DFT results

With PBEsol, we obtain for MnRh2Al3 (space group P4/mmm, tetragonal) a crystal density of 7.350 g/cm^3, a mean nearest-neighbor separation of 2.549 angstrom, a unit-cell parameter a of 2.935 angstrom, a lattice constant c of 8.963 angstrom and a mean distance between the rhodium site and the 8 closest atoms of 2.566 angstrom.
Calculations on TiTa3Si2 (space group Fmm2, orthorhombic) ((001) plane strained biaxially by +1.5%, remaining dimensions unchanged) with r2SCAN yield a DOS near EF (about ±0.2 eV) of 0.579 states/eV per atom, an E_strained − E_unstrained of 10.71 meV/atom and an average in-plane stress (tensile positive) of 6.935 GPa.